Computed values

Crystal, Space group, Case, Method, Remark, Density of states within about 0.2 eV of the Fermi energy [states/eV per atom]
(100)-oriented Cu₂LaSi₂ surface, I4/mmm, 8.2 Å thin film, rSCAN, -, 0.453
(010)-oriented ordered W₀.₂Mo₀.₈ surface, Fmmm, 6.7 Å thin film, PBE, -, 0.940
HfC, -, "(001) film, about 12 Å thick", PBE, -, 0.145
(001)-oriented tellurium surface, Pm3̄m, 9.6 Å thin film, PBE, -, 0.689
(010)-oriented SnIn surface, C2/m, 10.2 Å thin film, PBEsol, -, 0.524
(112̄0)-oriented WC-type molybdenum phosphide surface, -, 9.7 Å thin film, PBEsol, -, 0.906
LuNiZnIn, F-43m, "(110) surface, 6.9 Å film", PBEsol, doubtful, 0.609
Cu3Al, Pmmn, "(100) surface, 8.5 Å film", r²SCAN, -, 0.372